{"formula": "oxygen atom at a regular site near the amorphous HfO2/amorphous In2O3 interface", "case": "1.3 Å into the amorphous In2O3 from interface 1, total charge +1, reaction: O-H → H on another O, sought towards the channel's middle", "xc": "r2SCAN + harmonic transition-state theory", "remark": "one path at one site in one model; only H's modes are counted; no tunnelling; not checked against measurements", "hydrogen-to-deuterium isotope effect on the backward reaction rate at 125 °C": 3.6, "hydrogen-to-deuterium isotope effect on the backward reaction rate at 400 °C": 2.3}
{"formula": "(Al2Ga)≡N• dangling bond near the SiO2/polar Al0.25Ga0.75N interfaces", "case": "0.8 Å into the Al0.25Ga0.75N from interface 2, the N face, (000-1), of Al0.25Ga0.75N against SiO2, total charge 0, reaction: N• + H2 → N-H + H", "xc": "r2SCAN + harmonic transition-state theory", "remark": "one path at one site in one model; only H's modes are counted; no tunnelling; not checked against measurements", "hydrogen-to-deuterium isotope effect on the backward reaction rate at 125 °C": 1.6, "hydrogen-to-deuterium isotope effect on the backward reaction rate at 400 °C": 1.5}
{"formula": "missing O atom near the interface of amorphous ZrO2 with amorphous SiO2", "case": "0.3 Å into the amorphous ZrO2 from interface 1, total charge 0, reaction: the O vacancy + H2 → 2 H on its cations", "xc": "r2SCAN + harmonic transition-state theory", "remark": "one path at one site in one model; the H2 is bound to the site; may include a change elsewhere in the stack; only H's modes are counted; no tunnelling; not checked against measurements", "hydrogen-to-deuterium isotope effect on the backward reaction rate at 125 °C": 2.0, "hydrogen-to-deuterium isotope effect on the backward reaction rate at 400 °C": 1.6}
{"formula": "missing O atom near the interface of amorphous Al2O3 with amorphous InGa3Zn2O8", "case": "0.4 Å into the amorphous Al2O3 from interface 2, total charge +1, reaction: H in the O vacancy → the vacancy + H on a nearby anion", "xc": "r2SCAN + harmonic transition-state theory", "remark": "one path at one site in one model; the products have a lower arrangement; only H's modes are counted; no tunnelling; not checked against measurements", "hydrogen-to-deuterium isotope effect on the backward reaction rate at 125 °C": 3.9, "hydrogen-to-deuterium isotope effect on the backward reaction rate at 400 °C": 2.3}
{"formula": "O vacancy near the interface in HfO2/SiO2/Si(001)", "case": "0.3 Å into the Si from interface 1, the upper (001) face of Si against SiO2, total charge +1, reaction: Si-H-Si → Si-Si + H on a nearby anion", "xc": "r2SCAN + harmonic transition-state theory", "remark": "one path at one site in one model; the products have a lower arrangement; only H's modes are counted; no tunnelling; not checked against measurements", "hydrogen-to-deuterium isotope effect on the backward reaction rate at 125 °C": 4.5, "hydrogen-to-deuterium isotope effect on the backward reaction rate at 400 °C": 2.6}
{"formula": "a regular Al-O bond near the interface of Al2O3 on Ga-terminated GaAs(001)", "case": "1.2 Å into the amorphous Al2O3 from interface 1, the upper cation-terminated (001) face of GaAs against Al2O3, total charge 0, reaction: Al-O + HF → Al-F + H-O", "xc": "r2SCAN + harmonic transition-state theory", "remark": "one path at one site in one model; the bonds that change differ from those named; may include a change elsewhere in the stack; only H's modes are counted; no tunnelling; not checked against measurements", "hydrogen-to-deuterium isotope effect on the backward reaction rate at 125 °C": 1.7, "hydrogen-to-deuterium isotope effect on the backward reaction rate at 400 °C": 1.5}
{"formula": "missing O atom near the interface of amorphous Al2O3 with amorphous In3GaZn2O8", "case": "1.4 Å into the amorphous Al2O3 from interface 2, total charge +2, reaction: H in the O vacancy + H on a nearby anion → the vacancy + H2", "xc": "r2SCAN + harmonic transition-state theory", "remark": "one path at one site in one model; the products have a lower arrangement; only H's modes are counted, with one too many at the saddle; no tunnelling; not checked against measurements", "hydrogen-to-deuterium isotope effect on the backward reaction rate at 125 °C": 1.0, "hydrogen-to-deuterium isotope effect on the backward reaction rate at 400 °C": 1.1}
{"formula": "near-interfacial N-centered dangling bond (back-bond atoms: 2 Si) in a nitrided-SiO2-on-Si(001) structure", "case": "1.9 Å into the amorphous SiO2 from interface 2, total charge -1, reaction: N-H → bare N + H in a nearby bond", "xc": "r2SCAN + harmonic transition-state theory", "remark": "one path at one site in one model; the products have a lower arrangement; only H's modes are counted; no tunnelling; not checked against measurements", "hydrogen-to-deuterium isotope effect on the backward reaction rate at 125 °C": 1.6, "hydrogen-to-deuterium isotope effect on the backward reaction rate at 400 °C": 1.5}
{"formula": "a regular Ge-Ge bond near the interface of GeO2 on Ge(001)", "case": "1.1 Å into the Ge from interface 1, total charge 0, reaction: Ge-Ge + H2 → Ge-H + H-Ge", "xc": "r2SCAN + harmonic transition-state theory", "remark": "one path at one site in one model; only H's modes are counted; no tunnelling; not checked against measurements", "hydrogen-to-deuterium isotope effect on the backward reaction rate at 125 °C": 3.0, "hydrogen-to-deuterium isotope effect on the backward reaction rate at 400 °C": 2.0}
{"formula": "Si2=N• dangling bond near the Si3N4/Si(001) interface", "case": "0.1 Å into the Si from interface 2, total charge +1, reaction: N-H → bare N + H in a nearby bond", "xc": "r2SCAN + harmonic transition-state theory", "remark": "one path at one site in one model; the products have a lower arrangement; a carrier stays in the bands, so the reacting atoms have another charge; only H's modes are counted; no tunnelling; not checked against measurements", "hydrogen-to-deuterium isotope effect on the backward reaction rate at 125 °C": 1.5, "hydrogen-to-deuterium isotope effect on the backward reaction rate at 400 °C": 1.4}
{"formula": "dangling bond on an As atom bonded to one Al, one Ga and one In, near the interface of Al2O3 with As-terminated In0.5Ga0.5As(001)", "case": "1.1 Å into the In0.5Ga0.5As from interface 1, the upper As-terminated (001) face of In0.5Ga0.5As against Al2O3, total charge 0, reaction: among the atoms of As• + HF, a step that breaks F-H and forms As-H", "xc": "r2SCAN + harmonic transition-state theory", "remark": "one path at one site in one model; a more direct path may be much lower; only H's modes are counted, with one too many at the saddle; no tunnelling; not checked against measurements", "hydrogen-to-deuterium isotope effect on the backward reaction rate at 125 °C": 1.6, "hydrogen-to-deuterium isotope effect on the backward reaction rate at 400 °C": 1.3}